## 4H-SiC, P atom occupying a Si lattice site adjacent to an interstitial H atom, 4H polytype, charge 0, Cs symmetry, local vibrational mode: the 2nd highest of 5
r²SCAN results
mode kinetic energy fraction on the defect H: 0.95
fraction of the mode's kinetic energy on a C atom 1.84 Å from the defect's P atom (larger fraction of 2 such atoms): 0.02
fraction of the mode's kinetic energy on a C atom 1.84 Å from the defect's P atom (smaller fraction of 2 such atoms): 0.02
inclination to the c axis of the motion of the hydrogen atom in the defect: 90 degrees

## Ir (Fm-3m), under a constant hydrostatic pressure of 8 GPa, in shear on (111) along [11-2], other stresses relaxed, stress and strain counted from the hydrostatic state
r²SCAN results
bond length d of the most stretched Ir–Ir pair at a shear strain of 0%: 2.700 Å
bond length d of the most stretched Ir–Ir pair at a shear strain of 1.4%: 2.717 Å
bond length d of the most stretched Ir–Ir pair at a shear strain of 3.5%: 2.744 Å
bond length d of the most stretched Ir–Ir pair at a shear strain of 7%: 2.793 Å
bond length d of the most stretched Ir–Ir pair at a shear strain of 10.5%: 2.846 Å

## an adlayer of atomic Rh on Rh(211), 1.07 nm² cell
rev-vdW-DF2 results
remark: not checked against measurements; at best metastable in rev-vdW-DF2; a forced packing, past saturation
average formation energy per adsorbed species at 17.8 per square nanometre, referred to solid rhodium: 0.27 eV

## product complex of the gas-phase silylation Al(CH3CH(CH3)O)(CH3)2 + Si2H6 → Al(SiH3)(CH3)2 + SiH3OCH(CH3)2, spin-zero state
PW6B95-D3(BJ)//ωB97X-D3(BJ) results
remark: not checked against measurements
enthalpy minus the summed enthalpies of the isolated reactants, all at 298 K: -34.7 kJ/mol

## gas-phase reaction Ti(NEtMe)4 + HF → TiF(NEtMe)3 + HNEtMe
ωB97M-V//PBE0-D3(BJ) results
remark: not checked against measurements; the reactants first form a complex; the barrier from the reactants' complex may be much higher
enthalpy of activation at 298 K (one step, relative to separated reactants): -39.8 kJ/mol
Gibbs free energy of activation at 298 K and 1 bar (one step, relative to separated reactants): 11 kJ/mol
Gibbs free energy of activation at 500 K and 1 bar (one step, relative to separated reactants): 45 kJ/mol
Gibbs free energy of activation at 700 K and 1 bar (one step, relative to separated reactants): 79 kJ/mol

## thermal ALD of TiAl on Al-terminated γ-TiAl(110) from TiF4, then Al(N(CH3)2)3, then H2, doses: 10 Pa for 2 s then 100 Pa for 10 s then 100 Pa for 10 s, with 5 s purges
a mean-field microkinetic model on RPBE//rev-vdW-DF2 (worse than guessing on published processes) results
remark: this model missed its lab check; saturation is unsure, as dense layers rebuild the surface; no growth of TiAl; that may be false, as this functional puts deposition too far uphill; not yet steady
net number of Al atoms deposited per unit area per cycle at 200 °C: -0.017 atoms/nm²
net number of Ti atoms deposited per unit area per cycle at 200 °C: -0.017 atoms/nm²

## amorphous InGaZnO4 (cooled at 270 K/ps), O atom (neighbours Ga at 1.85 Å (which has 4 O), Ga at 1.87 Å (3 O), Zn at 1.99 Å (4 O); 2.69 Å from the defect) at an O vacancy (charge +1; the missing O was bonded to 1 In, 1 Ga and 2 Zn; nearest metals Ga at 1.8 Å, In at 2.1 Å, Zn at 2.3 Å, Zn at 2.5 Å and In at 3.6 Å)
LAK on r2SCAN geometries results
remark: a learned potential made the glass; this form is never the stable one in HSE06
s contribution to the local spin moment in the PAW sphere: 0.005 electrons
p-orbital spin population in the atom's PAW sphere: 0.043 electrons

## 7L MoS$_{2}$ (AbA BcB CaC AbA BcB CaC AbA), site letters run upward through the stack, cations lowercase and anions uppercase
rev-vdW-DF2 with spin-orbit coupling results
remark: not checked against measurements
layer-projected weight of the valence band maximum (VBM) on layer 6 from the bottom: 46 %
layer-projected weight of the valence band maximum (VBM) on layer 7 from the bottom: 18 %
CB edge position (0.56 of the way from the zone centre to K) vs. top vacuum level: -4.880 eV
layer-resolved CBM weight (layer 1, numbered bottom to top): 30 %
layer-resolved CBM weight (layer 2, numbered bottom to top): 39 %
layer-resolved CBM weight (layer 3, numbered bottom to top): 22 %

## LaF3(0001), reaction La(CH3COO)* + F* + CH3COOH(g) → La(CH3COO)2* + HF(g) at a top La atom (originally bonded to 9 F), 1.33 nm² cell
RPBE//r2SCAN+rVV10 results
remark: not checked against measurements
energy of reaction for ligand uptake: 0.52 eV

## TiSi(210) slab with one Al atom substituted at the Si site 5.0 Å below its Si/Ti-terminated surface, axes b < c < a
RPBE on rescaled rev-vdW-DF2 geometries results
remark: the same calculation in rev-vdW-DF2 missed its lab check on pure metals
energy to replace one silicon atom with aluminum using the elemental solids as reservoirs: 0.89 eV

## zinc interstitial in amorphous Ta$_{2}$O$_{5}$, E$_{F}$ = (E$_{VBM}$ + E$_{CBM}$)/2
PBEsol on r2SCAN geometries results
remark: not checked against measurements; a learned potential made the glass
energetically favored charge state: 2 e

## slab model of the orthorhombic Pca21 ZrO$_{2}$ (001) surface (free-standing, 6 cation layers), polar axis c, with 1 × (O²⁻ added on the positive face and O²⁻ taken off on the negative face) per 27 Å² cell, faces named by its polarization as cut
PBEsol on r2SCAN+rVV10 geometries results
remark: not checked against measurements; the film left that phase as it relaxed, and what it became depends on the search; rough, as the bare film leaves this phase
energy change relative to the bare film per pair of surface charges added (negative = favorable): -0.112 eV

## single Sn atom on a freestanding h-BN sheet, one layer thick, with one B atom removed, adatom at its adsorption site, supercell with 71 sheet atoms
HSE06+rVV10 on r2SCAN+rVV10 geometries results
HOMO energy referenced to vacuum at the atom-bearing face: -6.26 eV
LUMO energy relative to the vacuum level on the atom's side: -4.46 eV

## a free-standing (001) film of 6 cation layers cut from polar orthorhombic (Pca21) HfO2, polar axis c, with 2 × (O replaced by NH) on each face per 26 Å² cell, faces named by its polarization as cut
r2SCAN on r2SCAN+rVV10 geometries results
remark: not checked against measurements; the film left that phase as it relaxed, and what it became depends on the search; rough, as the bare film leaves this phase
E$_{sub}$ per O replaced by NH (referenced to the clean slab, NH$_{3}$ consumed, H$_{2}$O formed, negative if favored): 1.093 eV

## gas-phase reaction NbCl5 → NbCl4 + Cl
a collision-limit estimate on PBE0-D3(BJ) results
remark: not checked against measurements
log10 k$_{∞}$ (s⁻¹), upper bound, 200 °C: -13.5
log10 k$_{∞}$ (s⁻¹), upper bound, 300 °C: -8.1
log10 k$_{∞}$ (s⁻¹), upper bound, 400 °C: -4.4

## Al(CH$_{3}$)Cl(ads) → AlCl(ads) + CH$_{3}$(ads) on RuAl(100) with Al termination
r2SCAN+rVV10//rev-vdW-DF2 results
remark: the same calculation in rev-vdW-DF2 missed its lab check
forward activation barrier from the adsorbed reactant: 1.03 eV

## fully CH$_{3}$-capped Si(111) (1:1 ratio of CH$_{3}$ to top-layer Si), etch step (*Si)3Si(CH3) + HF(g) → (*Si)3SiF + CH4(g) (HF replacing CH3), 1.15 nm² slab model
HSE06-D3(BJ)//r2SCAN+rVV10 results
remark: its k-points omit Γ, so the gap may be too wide
computed E$_{g}$ of the thin slab before reaction, surface states included: 1.81 eV
E$_{HOMO}$ − E$_{vac}$ of the slab before reaction: -4.37 eV
lowest unoccupied orbital energy of the initial slab on the absolute vacuum scale: -2.56 eV
computed E$_{gap}$ (thin slab, incl. surface states, TS): 1.79 eV
computed HOMO–LUMO gap of the thin slab after the step (including surface states, any gaseous product removed): 1.80 eV
E$_{HOMO}$ − E$_{vac}$ of the slab (after the step, any gaseous product desorbed): -4.58 eV

## orthorhombic Al$_{2}$Ti (#65), Al self-interstitial, Al-Al dumbbell on Al site, roughly along ⟨001⟩, a < b setting
RPBE + dilute-defect thermodynamics with r2SCAN vibrations results
remark: not checked against measurements
lg c$_{d}$ at thermal equilibrium, 400 °C, stoichiometric material, c$_{d}$ per lattice site: -25.7
base-10 logarithm of the equilibrium number of defects per lattice site at 400 °C in off-stoichiometric material with 0.2 at.% excess aluminum: -24.0
base-10 logarithm of the equilibrium number of defects per lattice site at 400 °C in off-stoichiometric material with 0.2 at.% excess titanium: -27.4

## [GeF$_{3}$(OH)(H$_{2}$O)$_{2}$] in water, singlet with an octahedral ligand arrangement
ωB97M-V/SMD//B3LYP-D4 with no outer waters results
E$_{HOMO}$: -11.411 eV
E$_{LUMO}$ (possibly a diffuse state): 0.455 eV
solvation energy from a continuum solvent model: -176.3 kJ/mol
total dipole μ$_{tot}$: 14.23 D

## Si–O bond cleavage in Si(OSiH$_{3}$)F$_{2}$-OSiH$_{3}$ (a cluster model of SiO$_{2}$) by NH$_{2}$O⁻ in aqueous solution, 3 added explicit waters, c(etchant) = 1 mol/L, along the associative path
ωB97M-V/SMD//B3LYP-D4 results
remark: this method missed its lab check
Gibbs energy of activation at 25 °C taken as the largest increase from the reactants or any preceding minimum: 70.0 kJ/mol
log10(k$_{Eyring}$/s⁻¹) per bond at 25 °C with 1 mol/L etchant: 0.5

## isolated slab with 6 metal-atom layers built from bulk P42/nmc Hf$_{0.5}$Zr$_{0.5}$O$_{2}$ in the (101) orientation, indexed on a 3.6 × 3.6 × 5.2 Å cell, Hf and Zr in alternate planes, bare, doped with 1 Si for Hf per 45 Å² cell, dopants in the outermost cation layer
one-shot HSE06 on r2SCAN+rVV10 orbitals and geometries results
remark: not checked against measurements; the doped film is only metastable; the k-mesh can miss a band edge
ionisation potential of the dopant-side surface: 8.23 eV
IE (face away from the dopants): 7.37 eV
E$_{EA}$ at the dopant-side face: 3.19 eV
electron affinity (E$_{vac}$ − E$_{C}$), far face: 2.33 eV
computed E$_{g}$ (counting any surface states): 5.0 eV

## amorphous Ga-Zn oxide (Ga:Zn = 1:1), O atom (neighbours Ga at 1.89 Å (which has 3 O), Zn at 1.99 Å (4 O), Zn at 1.99 Å (4 O), Zn at 2.11 Å (4 O); 3.16 Å from the defect) at an O vacancy holding one H (charge 0; as H on metal; the missing O was bonded to 2 Ga and 1 Zn; nearest metals Ga at 1.9 Å, Ga at 1.9 Å, Zn at 2.0 Å, Ga at 3.6 Å and Ga at 3.6 Å)
r²SCAN results
remark: a learned potential made the glass; it may ionize in a larger cell; this form is never the stable one in HSE06
s contribution to the local spin moment in the PAW sphere: 0.009 electrons
p-orbital spin population in the atom's PAW sphere: 0.039 electrons

## transition state of the gas-phase reaction Hf(CH3)2Cp2 + Si(OH)2(OSiH3)2 → Hf(OSi(OH)(OSiH3)2)(CH3)2Cp + CpH, singlet path; second reactant: a molecular model of a geminal silanol; surface modeled: silica
ωB97X-D3(BJ) results
bond-breaking Hf···C distance: 2.62 Å
MBO(Hf–C) for the breaking bond: 0.70
bond-breaking H···O distance: 1.25 Å
MBO(H–O) for the breaking bond: 0.34
d(Hf–O) of the forming bond: 2.13 Å
Mayer bond order of the forming Hf-O bond: 0.52

## dried a-SiO$_{2}$ slab with a free OH coverage of 1.4 nm⁻² and strained Si exposed at the surface, intact adsorbed HfI4, adsorption density 0.69 nm⁻²
r2SCAN on r2SCAN+rVV10 geometries results
remark: one small patch, and a learned potential made the glass; the surface is metastable, as it has a lower form; at best metastable, as a reacted form is lower
vacuum level with the adsorbate relative to that of the adsorbate-free surface: 0.20 eV